Within r²SCAN, ZnBeO2 (space group I-42d) is found to have an enthalpy of formation of -2.26 eV atom⁻¹. PbPtTe (space group P2_13, #198) was studied in r2SCAN+rVV10, where its shear modulus equals 44 GPa and its Young modulus equals 116 GPa. Sc2V4O9 (space group P-3c1) was studied in r²SCAN, where its density ρ equals 4.58 g/cc, its decomposition energy (negative if stable) equals 42 meV atom⁻¹ and its cohesive energy (E_coh) equals 6.50 eV atom⁻¹. The (111) surface of CsCl-type MgPd (space group Pm-3m) was studied in r²SCAN, where its work function φ equals 4.01 eV.